Crystal; Symmetry; System; Theory; Remark; Result
BaMn4P4Y; No. 123; neutral Ba_Y defect, 40-atom cell, from the pure elements; PBEsol; -; defect formation enthalpy ΔHf 2.7 eV
Y5Ge3; P63/mcm; Pd substituting for Ge, 1 in 12; HSE06; -; density of states within about 0.4 eV of the Fermi energy 0.487 states/eV per atom
Pb5SnS2Te4; Pm; neutral Pb-on-Te antisite (site 3 of 4), 24-atom cell; LDA; doubtful: the moment doesn't fit the electron count, so bands are partly filled on this k-mesh; "total spin moment per cell 1.196 μB; maximum local spin moment 0.541 μB"
K2NaRhH6; P-3m1; Ca substituting for K, 1 in 12; DD-RSH-CAM; doubtful: the k-mesh, or the interpolation on it, may be too coarse; "computed width of the largest electronic gap close to EF 4.600 eV; computed gap between the highest occupied and lowest unoccupied levels 0.773 eV; total spin moment per cell 1 μB; maximum local spin moment 0.046 μB"
(11-20)-oriented CoPt surface; No. 160; 5.3 Å film; BEEF-vdW; -; net magnetization 1.1 μB/atom
ordered Cs0.5K0.5AlTe2; No. 5; -; PET-OMAD-S (machine-learned potential); -; θD^el 110.3 K
AgCu2Sn4; R-3m; -; HSE06; -; computed energy band gap 0.0 eV
AuGa4Ir3Sr2; No. 21; -; r2SCAN; -; "unit-cell parameter a 6.083 Å; cell parameter along the b axis 6.122 Å; length of lattice vector c 10.43 Å"
Au3Bi3Sn; -; (10-11) slab, about 14 Å thick (on the ordered crystal's own axes), with As for the outermost Bi; PBEsol; -; WF 4.5 eV
YZr2N3; I4/mmm; (001) surface, 20.9 Å film; PBEsol; -; density of states within about 0.2 eV of the Fermi energy 0.232 states/eV per atom
(100)-oriented Ge2Sn surface; No. 12; 9.0 Å film, hydrogen-capped; rMS-RPBEl; doubtful: it includes the strain energy of another functional's geometry; excess energy per unit surface area vs. the bulk and free H2 molecules 0.749 J/m²
Y3Au2Zn; P4/mmm; -; r2SCAN; -; volume 23 A^3/atom
Ag4MoWO8; F-43m; -; SCAN+rVV10; -; hole conductivity effective mass (directional harmonic mean) 2.341 m₀
AgLa2Sn2; -; (100) slab, about 8 Å thick (on the ordered crystal's own axes), with Ce for the outermost La; PBEsol; -; "⟨dNN⟩ 3.036 Å; geometric thickness (center to center of the outermost atoms) 6.314 Å; substituent–host NN distance in the slab 3.184 Å"
Ba2Ga6PdPt; No. 166; -; PBEsol; without LO-TO splitting; maximum zone-center phonon frequency (no LO-TO splitting) 288 cm-1
Ca3LaPt8; P1; neutral Pt vacancy (site 4 of 4), 36-atom cell; PBEsol; -; density of states within about 0.4 eV of the Fermi energy 0.592 states/eV per atom